Simulation summary

Q: What does r²SCAN give for tetragonal Pt$_{5}$Sn$_{2}$ (space group #123)?
A: The elastic constant C33 is 246.4 GPa, the elastic constant C44 is 78.80 GPa, the Poisson's ratio (Hill average) is 0.348, the longitudinal speed of sound in a polycrystal is 4.136 km/s, the transverse speed of sound in a polycrystal is 1.999 km/s and the elastic Debye temperature is 257.3 K.

Q: What does PET-MAD-S 1.6 (machine-learned potential) give for tetragonal HfSiC$_{2}$ (space group #115)?
A: The shear modulus (Hill average) is 61.96 GPa, the Young's modulus (Hill average) is 165.8 GPa, the elastic constant C11 is 306.9 GPa, the elastic constant C12 is 83.38 GPa, the elastic constant C13 is 140.7 GPa and the elastic constant C33 is 200.1 GPa.

Q: What does SCAN give for tetragonal IrRhGe$_{4}$ (space group #123)?
A: The density of states within about 0.2 eV of the Fermi level is 0.369 states/eV per atom.

Task: estimate the MACE-MPA-0 (machine-learned potential) result for UNi5 (space group F-43m) (+3% biaxial strain in the (001) plane).
Answer: energy relative to the unstrained cell 15.45 meV/atom and mean in-plane stress, positive in tension 6.133 GPa

Q: What does SG4 give for rhombohedral Ga$_{2}$Al$_{2}$N$_{3}$P (space group #160) (under biaxial strain of +0.5% in the (0001) plane)?
A: The density of states within about 0.2 eV of the Fermi level is 0.091 states/eV per atom.

Task: estimate the r²SCAN result for rhombohedral Ga$_{5}$As$_{2}$Sb$_{3}$ (space group #160) (under biaxial strain of +1.5% in the (0001) plane).
Answer: density of states within about 0.2 eV of the Fermi level 0.029 states/eV per atom, energy relative to the unstrained cell 4.594 meV/atom and mean in-plane stress, positive in tension 1.891 GPa

Task: estimate the HSE06 result for tetragonal Pt$_{5}$InGe (space group #123) (under biaxial strain of -1.5% in the (001) plane).
Answer: density of states within about 0.2 eV of the Fermi level 0.296 states/eV per atom, energy relative to the unstrained cell 6.833 meV/atom and mean in-plane stress, positive in tension -4.743 GPa

Task: estimate the HSE06+D3(BJ) result for monoclinic C$_{31}$H$_{19}$N$_{3}$ (space group #9) (under biaxial strain of -1.5% in the (001) plane).
Answer: computed smallest direct gap 3.175 eV

Task: estimate the PET-MAD-S 1.6+D3(BJ) (machine-learned potential) result for orthorhombic C$_{3}$H$_{5}$Cl$_{5}$NNb (space group #33).
Answer: energy of formation -0.69 eV/atom

Task: estimate the LDA result for NaAlSe2 (space group P-3m1).
Answer: mean electron mass 0.38 m_e

Task: estimate the PBEsol result for cubic Hf$_{4}$BN$_{3}$ (space group #221).
Answer: Poisson's ratio (Hill average) 0.219, longitudinal speed of sound in a polycrystal 6.098 km/s, transverse speed of sound in a polycrystal 3.659 km/s and elastic Debye temperature 528.9 K

Q: What does PBEsol give for α-YPS (space group #2)?
A: The static permittivity is 13.7.